Simulation summary

At the transition-state theory on PBEsol level, a fluorine adatom on ruthenium (101̄0) (remark: the same calculation in r2SCAN+rVV10 missed its lab check on barriers) shows a per-path rate constant for hopping in the lowest-barrier direction at 25 °C of 6.5e+10 s⁻¹ and a per-path rate constant for hopping in the lowest-barrier direction at 100 °C of 1.6e+11 s⁻¹.
At the GGA-PBEsol level, the band of the Si-H stretch of SiH bonded to three Si (the lower in wavenumber of 2 such; 3 modes per cell) at the reacting site after the step Si-H* + Hf(MeCp)2Me(OMe) → Si-Hf(MeCp)2(OMe)* + CH4 on H–Si(100)(2×1) with one Si–H bond per dimer atom (A_cell = 1.2 nm²) (remark: not checked against measurements; the product may have lower forms; rough, from few k-points) shows an I_IR per cell (in-plane, x + y) of 94 km/mol.
According to HSE06 on r²SCAN geometries, Mo interstitial in a-MgSiO₃ (Fermi energy at midgap) (remark: not checked against measurements; a learned potential made the glass; a higher charge may be more stable) has an equilibrium charge state of 3 e.
At the r²SCAN+rVV10 level, the band of the O-H stretch of hydrogen-bonded OH bonded to Si (the 4th highest in wavenumber of 4 such; one mode per cell) at the reacting site before the step Si-O-H* + HfCl4 → Si-O-HfCl3* + HCl (earlier: SiCl4 binds at O-H and loses Cl as HCl, then H2O replaces the grafted group's Cl with OH, releasing HCl (three times)) on α-cristobalite SiO₂(101) slab bearing 4.9 single silanols (≡Si-OH) per square nanometer of surface (A_cell = 1.6 nm²) (remark: such values missed their lab check in r2SCAN+rVV10; rough for a hydrogen-bonded group) shows a Morse-corrected vibrational frequency of 3184 cm⁻¹.
At the r²SCAN level, a cobalt dopant on an yttrium site in trigonal YOF shows a d_NN(Co–O) at q = +1 of 1.80 Å, a distance of the Co atom from the lattice site, charge +1 of 0.67 Å, a d_NN(Co–O) at q = 0 of 1.84 Å, a distance of the Co atom from the lattice site, charge 0 of 0.57 Å, a d_NN(Co–O) at q = -1 of 2.05 Å and a distance of the Co atom from the lattice site, charge -1 of 0.34 Å.
According to GGA-PBEsol, the band of the C-C stretch of CH3 bonded to C (mixed with the antisymmetric deformation of CH3 bonded to C; one mode per cell) at the reacting site after the step Pt(MeCp)Me3 → Pt(MeCp)Me2* + Me* on Ir(111) (clean) (A_cell = 1.0 nm²) (remark: such values missed their lab check in r2SCAN+rVV10; other bonds also changed, which the equation doesn't show; the product may have lower forms) has an ω_harm of 1438 cm⁻¹.
At the LAK on r²SCAN geometries level, an In atom (bonded to 5 O; 3.83 Å from the defect) at an O vacancy (charge +2; the missing O was bonded to 3 In and 1 Ga; nearest metals Ga at 2.0 Å, In at 2.3 Å, In at 2.7 Å, In at 2.8 Å and In at 3.1 Å) in In-Ga-O in the amorphous phase (In:Ga at. ratio 3:1) (remark: such values missed their lab check, which had only other elements; a learned potential made the glass) shows a C_Q(¹¹⁵In) of -266 MHz.
According to r²SCAN on HSE06 geometries, B on C's site next to Ga on Si's site in 4H-SiC (space group P63mc) (4H polytype, charge -1, spin 1/2, on the hexagonal site of Si and the quasi-cubic site of C, about Cs symmetry, nucleus: Si with 3 C at 1.89 to 1.90 Å and 1 B at 1.91 Å, 1.91 Å from the atom with the most spin, mean of 2 alike) (remark: the isotropic part lacks core polarization) has a ²⁹Si isotropic hyperfine coupling constant of 16.1 MHz and an anisotropic part b of the silicon-29 hyperfine interaction (where A∥ = a + 2b) of -2.11 MHz.